DFT results

r²SCAN-D4//ωB97X-D3(BJ) predicts that dissociative electron ionisation of an isolated TiCl₂Br₂ molecule into TiClBr₂⁺, atomic chlorine and 2 outgoing electrons (remark: not checked against measurements) has a thermochemical threshold energy at 0 K of 12.62 eV.
r²SCAN on HSE06 geometries gives a gallium vacancy defect paired with a titanium atom occupying a gallium lattice site in beta-gallia (space group No. 12) (charge 0, spin 1, on the Ga site with 4 O at a mean 1.84 Å and the Ga site with 4 O at a mean 1.84 Å, about C2h symmetry, nucleus: Ga with 4 O at 1.83 to 1.86 Å, 4.28 Å from the atom with the most spin, mean of 2 alike) a quadrupole coupling eQVzz/h of ⁶⁹Ga of 15.0 MHz and a net spin on the atom (in its Voronoi cell) of 0.000 electrons.
HSE06-D3(BJ)//r²SCAN+rVV10 predicts that the reaction CH3* + H* → CH4(g) (recombinative desorption) at two neighbouring top atoms (Si-CH3 and Si-H) on otherwise hydrogen-terminated Si(111) surface (1.15 nm² supercell) (remark: not checked against measurements; a state with two lone dangling bonds may have a lower, spin-polarized form) has a reaction energy (to the separated products) of 2.13 eV, a reaction energy (to the adsorbed products, before desorption) of 1.99 eV and a desorption energy of the gaseous product of 0.13 eV.
r²SCAN+rVV10 predicts that the reaction [C6H4N3]* + Mo(CO)6 → [C6H4N3]Mo(CO)5* + CO at a full inhibitor layer of benzotriazole (bound by benzotriazole + NH2* → C6H4N3* + NH3; 3.4 per nm²), less one molecule per cell, on a-Si₃N₄ with an areal density of 4.3 per nm² for NH₂ and 4.3 per nm² for NH (1.16 nm² supercell) (remark: not checked against measurements; an unconfirmed saddle; its edge-sharing tetrahedra may be unusually reactive; one patch of a glass that a learned potential made; the slab has a lower form) has a transition-state energy (relative to the separated reactants) of 0.73 eV and an activation barrier (from the adsorbed state) of 1.42 eV.
rev-vdW-DF2 predicts that the SiI₄ adsorption complex on clean Ru(0001) (coverage 0.99 per nm², reacted: split into Si (on Ru) and 4 × I (on Ru), 4 I-Si bonds opened) (remark: the same calculation in r2SCAN+rVV10 missed its lab check) has a reactive adsorption energy from the gas (negative if exothermic) of -8.15 eV.
ωB97M-V/SMD//B3LYP-D4 gives the oxidation of the Ge–H bond in the Ge cluster model Ge(GeH₃)(OH)₂-H by H₂O₂ in aqueous solution (+3 explicit H2O, 1 M etchant, 1-step oxidation) (remark: this method missed its lab check; the change with temperature is unreliable; B3LYP-D4 and ωB97M-V disagree, so the saddle may be misplaced; probably too high, as this functional overestimates saddles with a long O-O bond; ωB97M-V's barriers for Ge and SiGe are far above those from measured etch rates) a Gibbs energy barrier at 80 °C (largest rise from the reactants or any minimum reached first) of 172.5 kJ/mol and a log10 of the Eyring rate per bond in s⁻¹ (80 °C, 1 mol/L of etchant) of -12.6.
r²SCAN+rVV10//rev-vdW-DF2 gives atomic Cl adsorbed on Al-terminated θ-CuAl2(001) precovered with 9.6 Cl per nm² (surface cell area 1.46 nm²) (remark: the same calculation in rev-vdW-DF2 missed its lab check on clean surfaces; the surface itself rearranges; an adsorbed state may be short-lived; the layer has a lower arrangement that the search missed; may include a further rebuilding of the surface) an adsorption energy (negative if bound) of -3.49 eV and a change in adsorption energy from the clean surface (positive if weaker) of 0.42 eV.
TASK predicts that missing O atom near the interface of amorphous HfO₂ with amorphous InGaZnO₄ (at a depth of 2.8 Å in amorphous InGaZnO₄ from interface 2, with 1 Ga, 2 In and 1 Zn nearest neighbors) (remark: one site in one model; one charge is only metastable; the glass itself may hold the carrier; the defect moves or rebonds away from this site; not converged with the cell's size; a lower structure may be missing; the same calculation in HSE06 missed its lab check) has a transition level above valence band of amorphous InGaZnO4 (+2/0) of 2.62 eV.
RPBE on rescaled rev-vdW-DF2 geometries gives a substitutional copper impurity on a host site 2.3 Å below the stepped (321) face of molybdenum (remark: the same calculation in rev-vdW-DF2 missed its lab check on pure metals) a substitution energy (Cu taken from solid Cu, Mo returned to solid Mo) of 1.21 eV and a segregation energy (from the like site 4.0 Å deep, negative if this site is favored) of 0.14 eV.
PBE0-D3(BJ)/SMD//B3LYP-D4 predicts that the aqueous cleavage of the Sn-O bond of Sn(OH)3-OGa(OH)2(H2O) (a cluster model of an oxide of In, Ga, Zn or Sn, such as IGZO or ITO) by HF2⁻ (3 added explicit waters, c(etchant) = 1 mol/L, via initial addition of the new group to the metal) (remark: this method missed its lab check; the change with temperature is unreliable; the metal has fewer neighbors than in many solids, so may react far more easily than its film; the metal may hold too few waters; ωB97M-V's barriers on metals are below measured ones; forms with a further bridge, which can be much lower, were left out) has a log10 of the Eyring rate per bond in s⁻¹ (80 °C, 1 mol/L of etchant) of 6.5.
rev-vdW-DF2 on r²SCAN+rVV10 geometries gives the reaction Si-O + HF → Si-F + H-O of one molecule with one Si-O bond in amorphous SiOCN with 11 at.% H (Si₄₀O₄₀N₁₈C₁₀H₁₄ model) (at one 1.65 Å bond picked for a low transition state, with the attacked Si bonded to 1 O, 2 N and 1 C, and the leaving O to 2 Si at an angle of 121° to the bond) (remark: barely checked against measurements; the glass is a bond-switching model; probably about 0.2 eV too low, to judge by coupled cluster on molecules; the highest of 2 saddles) a transition-state energy (relative to the free gas and the empty glass) of 0.13 eV and an activation barrier (from the molecule's lowest state beside the bond) of 0.71 eV.
r²SCAN+rVV10 gives the reaction O-H* + HfCl4 → O-HfCl3* + HCl at a full inhibitor layer of 3-hexyne (bound by hexyne + H* → C6H11*; 2.7 per nm²) on amorphous MoO₃ with 4.1 OH/nm² (model of the native oxide on Mo) (1.46 nm² supercell) (remark: not checked against measurements; from a constrained structure, not a true saddle; one patch of a glass that a learned potential made; the products lie above the transition state) a transition-state energy (relative to the separated reactants) of -0.16 eV and a shift of the transition-state energy by the inhibitor (inhibited less uninhibited surface, each at its best site) of 0.52 eV.
LAK ΔSCF on r²SCAN geometries gives a Zn atom (neighbours O at 1.93, 1.98, 2.04 and 2.09 Å; nearest metal Ga at 2.99 Å; 2.55 Å from the defect) at interstitial H (charge +1; as a hydroxyl; nearest metals Zn at 2.4 Å, In at 2.5 Å, Zn at 2.6 Å, Ga at 3.3 Å and Ga at 3.7 Å) in low-density amorphous structure of InGaZnO₄ at 4.75 grams per cubic centimetre (remark: not checked against measurements; a learned potential made the glass; without the cell's charged background, about 0.2 eV higher per unit of positive charge) a core-level Zn 2p binding-energy shift (relative to its element's mean in the defect-free film) of 0.03 eV.
r²SCAN+rVV10//rev-vdW-DF2 predicts that ligand dissociation IrO(acac)* → acac* + IrO* on the (111) facet of Ir (acac: acetylacetonate) (remark: this method puts whole depositions too far uphill) has a reaction energy (each species adsorbed separately) of -0.61 eV.
r²SCAN+rVV10 gives the reaction SiH2Cl2(g) → SiH2Cl* + Cl* (dissociative adsorption) at the two atoms of one dimer (bare Si and bare Si) on otherwise hydrogen-covered Si₀.₅Ge₀.₅(001)-(2×1) surface, epitaxially strained to the Si lattice parameter (−2.0%) (2.36 nm² surface cell) (remark: one random arrangement of the alloy) a zero-point correction to the activation barrier (from the adsorbed state) of -0.01 eV, a zero-point correction to the transition-state energy (relative to the separated reactants) of 0.00 eV, a zero-point correction to the adsorption energy before reaction of 0.01 eV and a zero-point correction to the reaction energy (from the separated reactants to the product) of 0.02 eV.
harmonic transition-state theory on r²SCAN+rVV10//rev-vdW-DF2 gives Ir–ligand bond scission on Al/Ir-terminated IrAl(110) (Ir(cyclo[C(CHCH₃)CHCHCHCH])* → Ir* + cyclo[C(CHCH₃)CHCHCHCH]*) (remark: the same calculation in rev-vdW-DF2 missed its lab check on barriers; a much lower path may exist) a log10 of the forward rate constant in s⁻¹ (200 °C) of -3.3, a log10 of the forward rate constant in s⁻¹ (300 °C) of -0.4, a log10 of the forward rate constant in s⁻¹ (400 °C) of 1.7 and a log10 of the backward rate constant in s⁻¹ (300 °C, per site at unit coverages) of 6.7.